MgPt2Sn3Sr2 (#8) was studied in HSE (remark: doubtful: it includes the strain energy of another functional's geometry), where its E_f equals -0.82 eV atom⁻¹.
Within SevenNet-0 (machine-learned potential), S2Sm (#14) is found to have an E_f of -1.74 eV atom⁻¹.
NiPt3Ta (#15) was studied in r²SCAN, where its E_f equals -0.55 eV atom⁻¹.
Within OFR2, Al3Ce2Ni2Si5 (#8) (remark: doubtful: it includes the strain energy of another functional's geometry) is found to have an E_f of -0.50 eV atom⁻¹.
Mg5PdRh4 (#123) was studied in PET-OMAD-S (machine-learned potential), where its E_f equals -0.47 eV atom⁻¹.
Ba6MgO2Pb (#225) was studied in r²SCAN, where its E_f equals -1.34 eV atom⁻¹.
Within SevenNet-0 (machine-learned potential), As2Ba8HgP6Zn3 (#1) is found to have an E_f of -0.92 eV atom⁻¹.
Within HSE, IrNb (#51) (remark: doubtful: it includes the strain energy of another functional's geometry) is found to have an E_f of -0.64 eV atom⁻¹.
Within GGA-PBEsol, SrCaMg4O6 (C2/m) is found to have an E_f of -2.75 eV atom⁻¹.
LaNiPtScZn4 (#38) was studied in PET-OMat-S (machine-learned potential), where its E_f equals -0.51 eV atom⁻¹.
Within r2SCAN+SOC, YScTe (P4/nmm) (remark: doubtful: it includes the strain energy of another functional's geometry) is found to have an E_f of -1.02 eV atom⁻¹.
Within r²SCAN, BiS2Sc (#15) is found to have an E_f of -1.45 eV atom⁻¹.
AsNi5Te2 (#139) was studied in rMS-RPBEl (remark: doubtful: it includes the strain energy of another functional's geometry), where its E_f equals -0.23 eV atom⁻¹.
Within SevenNet-0 (machine-learned potential), Cd2SeTe (Pmn21) is found to have an E_f of -0.55 eV atom⁻¹.
AlNiPt (#62) was studied in r2SCAN+rVV10 (remark: doubtful: it includes the strain energy of another functional's geometry), where its E_f equals -0.76 eV atom⁻¹.
LaO8Sr2Y (#8) was studied in GGA-PBEsol, where its E_f equals -2.39 eV atom⁻¹.